mBEEF predicts that a neutral Mn monovacancy (10-fold site) in BaSr2Mn2Si4O14 (C2) (46-atom cell) has a total spin moment per cell of 9.002 μ_B and a largest local magnetic moment (spin contribution) of 2.811 μ_B. PBEsol predicts that Re replacing Si (site 6 of 8) in 24R-silicon carbide (4.17% Re) (remark: doubtful) has a total spin moment per cell of 1 μ_B. PBEsol gives a neutral Li monovacancy in FrLiWO4 (I-4) (28-atom cell) a total spin moment per cell of 1 μ_B and a largest local magnetic moment (spin contribution) of 0.071 μ_B. HLE16 predicts that Fe replacing Ta in M-yttrium tantalate (1 in 4) has a total spin moment per cell of 3 μ_B and a largest local magnetic moment (spin contribution) of 2.737 μ_B. r²SCAN+rVV10 predicts that Lu replacing Sr (7-fold site) in Sr4HgPb2 (R-3m) (1 in 16) (remark: doubtful: the moment doesn't fit the electron count, so bands are partly filled on this k-mesh) has a total spin moment per cell of 0.708 μ_B and a largest local magnetic moment (spin contribution) of 0.040 μ_B. TM predicts that a neutral Na monovacancy in Na2H4AlO4Cl (P4/nmm) (48-atom cell) has a total spin moment per cell of 1 μ_B and a largest local magnetic moment (spin contribution) of 0.118 μ_B. PBEsol gives Ga replacing Zn in Mg2HgZnTe4 (P-4m2) (1 in 4) (remark: doubtful) a total spin moment per cell of 0.500 μ_B and a largest local magnetic moment (spin contribution) of 0.118 μ_B. PBEsol gives Ru substituting for Ti in tetragonal SrTiO3 (I4/mcm) (1 in 8) a total spin moment per cell of 2 μ_B and a largest local magnetic moment (spin contribution) of 1.132 μ_B.